Computed values

1. single Zr adatom on the Si-terminated (110) surface of C49-ZrSi2, top atoms shifted to the lowest form found in the cut's own cell: PBEsol (remark: the same calculation in r2SCAN missed its lab check on pure metals' adatoms; its lowest form is Si vacancy plus Zr on Si's site plus 2 × Si adatom; a lower path may exist; this form of the face wouldn't be stable in equilibrium) energy of the saddle point for diffusion perpendicular to [001] with respect to the unreconstructed defect 1.92 eV